Calculated properties

Within PBEsol+DMFT, VPd₂Al (Fm-3m) (at the lattice parameters of VNi₂Al) is found to have a largest lasting moment of a d shell in the paramagnet of 1.378 μB, a largest instantaneous moment of a d shell of 2.308 μB and a mass enhancement of the quasiparticles of 2.105.